Simulation summary

## In-substituted wurtzite Ga0.75Sc0.25N (12.5% cation-site substitution), stress-free, one quasi-random Ga30Sc12In6N48 cell, single domain
DFT-r2SCAN results
remark: not checked against measurements
piezoelectric stress constant e33: 1.44 C/m²
piezoelectric stress constant e31: -0.50 C/m²
piezoelectric stress constant e15: -0.27 C/m²
piezoelectric modulus e31,f of a laterally clamped film: -1.16 C/m²

## gaseous ZnMe(NiPr2), name: (diisopropylamido)(methyl)zinc
ωB97M-V//ωB97X-D3(BJ) results
N 2p weight in the hole orbital created by vertical ionization: 76 %
C 2p weight in the hole orbital created by vertical ionization: 10 %
H 1s weight in the hole orbital created by vertical ionization: 8 %
rms radius of the hole orbital for vertical ionization: 1.6 angstrom

## amorphous SiO2 surface with a Si-CH3 density of 4.1 nm⁻², reaction MoCl5 → MoCl4(CH3)* + Cl* (in which the surface's Si-C bond parts, with what it took from the surface in brackets), 1.45 nm² cell, gas at 10 Pa
transition-state theory on rev-vdW-DF2//r2SCAN+rVV10 results
remark: this method missed its lab check on sticking probabilities; may include the release of crowding strain; one patch of a glass that a learned potential made; the slab may have a lower form
Arrhenius activation energy referenced to the adsorbed state at 250 °C: 2.11 eV
log10(k/s⁻¹) from the adsorbed state at 250 °C: -8.9
lg(k_rev/s⁻¹), T = 250 °C: -7.8
log10 of the reactive sticking coefficient at 250 °C: -22.2

## Al0.67Sc0.33N:Y (8.33 cat%), layered hexagonal structure with the layers fixed flat, clamped to the wurtzite phase's (0001) plane at +3% biaxial strain, one quasi-random Al28Sc16Y4N48 cell
HSE06 on r2SCAN+rVV10 geometries results
remark: not checked against measurements
highest occupied eigenvalue with the wurtzite film's set to zero (anion alignment): 0.77 eV
conduction-band minimum (CBM) position vs. that of the WZ film, with energies lined up at the anions: -0.56 eV